DFT results

tetragonal Cu₆PdRh (P4/mmm) by PET-OMat-S (machine-learned potential) => lowest zone-center optical phonon frequency (negative if imaginary) 106.0 1/cm
monoclinic PdPtEu₄ (C2/m) by r²SCAN => lowest zone-center optical phonon frequency (negative if imaginary) 28.84 1/cm
cubic InRh₂Cd (Fm-3m) by HISS => lowest zone-center optical phonon frequency (negative if imaginary) 170.5 1/cm
rhombohedral In₂Bi₂S (R-3m) by SevenNet-l3i5 (machine-learned potential) (remark: doubtful: it relaxed to a cell whose proportions differ from the given one's by over 8%) => lowest zone-center optical phonon frequency (negative if imaginary) 12.53 1/cm